Simulation summary

[DD-PBE0 on HSE06 geometries] α-Al₂O₃, Mg at the Al position neighboring a missing Al atom, charge -1, spin 1/2, about C1 symmetry, nucleus: O with 4 Al at 1.85 to 2.08 Å, 2.28 Å from the atom with the most spin (remark: the ground state is unsure): isotropic hyperfine parameter a for ¹⁷O = -38.3 MHz, anisotropic part b of the ¹⁷O hyperfine interaction (A∥ = a_iso + 2b) = -22.5 MHz, oxygen-17 quadrupole coupling constant (QCC) = 3.35 MHz, local spin population from Voronoi analysis = 0.127 electrons
[PBEsol on HSE06 geometries] monoclinic HfO₂ (#14), Mg at the Hf position, charge -1, spin 1/2, about C1 symmetry, nucleus: O with 2 Hf at 2.16 to 2.23 Å and 1 Mg at 2.17 Å, with the most spin (remark: this charge is never the stable one): isotropic hyperfine parameter a for ¹⁷O = -21.3 MHz, anisotropic part b of the ¹⁷O hyperfine interaction (A∥ = a_iso + 2b) = -85.7 MHz, oxygen-17 quadrupole coupling constant (QCC) = -9.42 MHz, local spin population from Voronoi analysis = 0.591 electrons
[r2SCAN on HSE06 geometries] HfZrO₄ (#7), Sb at the Hf position, polar orthorhombic phase, Hf and Zr in alternate (001) planes, charge -2, spin 1/2, about C1 symmetry, nucleus: O with 2 Zr at 2.11 to 2.16 Å, 1 Hf at 2.19 Å and 1 Sb at 2.36 Å, 5.43 Å from the atom with the most spin (remark: this charge is never the stable one; a lower, rearranged state exists; in a test radical the isotropic part was over 25% off the all-electron value): isotropic hyperfine parameter a for ¹⁷O = -10.3 MHz, anisotropic part b of the ¹⁷O hyperfine interaction (A∥ = a_iso + 2b) = -0.60 MHz
[DFT-HSE06] quartz (SiO₂) (#154), Sc at the Si position, charge 0, spin 1/2, about C1 symmetry, nucleus: O with 1 Si at 1.67 Å and 1 Sc at 2.11 Å, with the most spin (remark: HSE06, which gave the structure, may spread the hole too far): isotropic hyperfine parameter a for ¹⁷O = -43.6 MHz, anisotropic part b of the ¹⁷O hyperfine interaction (A∥ = a_iso + 2b) = -123 MHz, oxygen-17 quadrupole coupling constant (QCC) = -13.7 MHz, EFG asymmetry (V_xx − V_yy)/V_zz = 0.49, local spin population from Voronoi analysis = 0.818 electrons, PAW-sphere s spin population of the atom = 0.011 electrons